At the B3LYP-D4/C-PCM level, the first transition state in the aqueous cleavage of the Si-O bond of SiF3-OB(OH)3⁻ (a cluster model of borosilicate glass) by water (helped by H3PO4) (3 further explicit waters, etchant at 1 mol/L, associative path; at this point: Si-O forms) shows a Si–O distance to the leaving group of 1.570 Å, a magnitude of the unstable-mode frequency of 92 1/cm, a d(Si–O) of the forming bond of 2.534 Å and an angle θ between the incipient bond and the bond to the leaving group (LG) of 83 °. At the RPBE//r2SCAN+rVV10 level, the reaction GaMe3 → C3H8Ga* + H* (by C-H scission, with the H going to the surface's N; GaMe3 = trimethylgallium) on bare TiN(100) (1.16 nm² cell) (remark: not checked against measurements) shows an adsorbed-product state energy with respect to the isolated reactants of 1.46 eV. According to r2SCAN-D4/SMD//B3LYP-D4 with no outer waters and a literature proton hydration energy, the aqueous equilibrium [Zn(C6H5O7)(H2O)3]⁻ ⇌ [Zn(C6H5O7)(OH)(H2O)]²⁻ + H2O + H⁺ (ligand, in any protonation state: citrate) (remark: the same calculation in ωB97M-V/SMD missed its lab check; the method's mean absolute error on like measurements is 4.0 log units) has a −log Ka at 25 °C of 11.0. According to ωB97M-V/SMD//B3LYP-D4, the fourth transition state in the aqueous cleavage of the Si-N bond of Si(OH)3-NH2 (a cluster model of silicon nitride) by OH⁻ (1 further explicit water, etchant at 1 mol/L, associative path; at this point: Si-N breaks) has a WBI(Si–N_leaving) of 0.19, an intrinsic atomic orbital partial charge on the central silicon atom of 1.83 e and a q_IAO(leaving N) of -0.80 e. At the r2SCAN+rVV10 level, an inhibitor layer of butanal (bound by butanal + H* → C4H9O*) on β-phase Si3N4(0001) covered by 6.0 OH and 6.0 NH per nm² (1.50 nm² cell) (remark: this method missed its lab check on layers' densities and losses; the slab has a lower form; this layer may not form) shows a stepwise reaction energy per added molecule for a coverage increase from 0 to 0.7 molecules/nm² of -0.89 eV, a stepwise reaction energy per added molecule for a coverage increase from 0.7 to 1.3 molecules/nm² of -0.91 eV, a stepwise reaction energy per added molecule for a coverage increase from 1.3 to 2 molecules/nm² of -0.93 eV, a stepwise reaction energy per added molecule for a coverage increase from 2 to 2.7 molecules/nm² of -0.73 eV, a stepwise reaction energy per added molecule for a coverage increase from 2.7 to 3.3 molecules/nm² of -0.61 eV and a stepwise reaction energy per added molecule for a coverage increase from 3.3 to 4 molecules/nm² of -0.57 eV. At the optB88-vdW//rev-vdW-DF2 level, an adlayer of atomic Cl on Al-terminated Al3Ti(110) (1.4 nm² cell) (remark: not checked against measurements; the surface itself rearranges; may be far too high, as forms that rebuild the surface were set aside) shows an average formation energy per adsorbed species at 10.0 per square nanometre, relative to Cl2 in the gas phase of -2.23 eV, an average formation energy per adsorbed species at 11.4 per square nanometre, relative to Cl2 in the gas phase of -2.12 eV and an average formation energy per adsorbed species at 12.9 per square nanometre, relative to Cl2 in the gas phase of -2.00 eV. At the harmonic transition-state theory on RPBE//rev-vdW-DF2 level, the reaction O2* → 2 O* on Ir(111) precovered with 3.1 acac per nm² (1.61 nm² cell, acac: acetylacetonate) (remark: the layer rearranges into a lower form than its reference; an adsorbed state may be short-lived; the layer has a lower arrangement that the search missed; the barrier may be far too high, as the path may not begin at the reactant's lowest pose; counts from the reactant's rearranged layer; the top may be too high, as its layer is in a higher form than the reactant's; the search may have missed a lower arrangement of the layer) shows a log10 of the rate constant of the forward reaction in s⁻¹ at 200 °C of 13.0, a log10 of the rate constant of the forward reaction in s⁻¹ at 300 °C of 13.1 and a log10 of the rate constant of the forward reaction in s⁻¹ at 400 °C of 13.1. According to r²SCAN, Fe(i) in monoclinic ZrO2 (P2_1/c, no. 14) (remark: a lower state may be missing) has a Fe local moment for q = +3 (PAW sphere) of 2.67 μ_B, a Fe local moment for q = 0 (PAW sphere) of 2.48 μ_B and a Fe local moment for q = -1 (PAW sphere) of 1.56 μ_B. At the LAK on r2SCAN geometries level, an O atom (bonded to 2 In and 2 Zn at 1.94 to 2.14 Å) in amorphous indium-zinc oxide (1:1 In:Zn) (defect-free, quenched sample 1) (remark: such values missed their lab check; a learned potential made the glass) shows a ¹⁷O quadrupole coupling constant (C_Q) of 2.63 MHz. At the r²SCAN level, substitutional Cl on the O site in amorphous In-Ga-O (In:Ga = 2:1) (at an O site originally bonded to Ga at 1.85 Å, In at 2.07 Å, In at 2.11 Å, Fermi level at the conduction band minimum, against ½Cl2 and ½O2) (remark: a learned potential made the glass; not checked against measurements; one site in one model; may include the glass's own relaxation; in a larger cell the conduction band may take its electrons) shows a formation energy of the defect in the -1 charge state of 5.27 eV. At the HSE06 (relaxed in HSE06) level, substitutional N on the O site in amorphous Ga-Zn-O (Ga:Zn = 2:1) (at an O site originally bonded to Ga at 1.87 Å, Ga at 1.90 Å, Ga at 1.94 Å) (remark: a learned potential made the glass; not checked against measurements, and a related check on crystals missed; one site in one model) shows a ΔE for filling V_O with ½N2 (q = 0 → -1, EF = E_CBM, negative if favorable) of -1.45 eV and a ΔE for filling V_O with ½N2 (q = +2 → -1, EF = E_CBM, negative if favorable) of -2.81 eV. At the r2SCAN+rVV10 level, the reaction SiH2CH3* → SiH(CH3)* + H* (decomposition of an adsorbed fragment; the group's H moves to a surface Si atom that is bonded to its site, and its Si atom bonds to a surface Si atom that is bonded to its site) at neighbouring atoms of two dimers in one row (Si-SiH2CH3 and Si-H) on otherwise clean silicon (001)-(2×1) surface (2.36 nm² cell) (remark: a bare dimer is flat rather than buckled in some state) shows a ZPVE correction to the activation barrier of -0.03 eV and a change in zero-point energy on reaction of 0.00 eV.